Formula & Space group & Method & Electronic DOS in a window of about ±0.4 eV centered on the Fermi energy [states/eV per atom] & Maximum local spin moment [Bohr magnetons] \\
\hline
hexagonal FeCN2 & No. 187 & DFT-PBEsol & 0.448 & 3.140 \\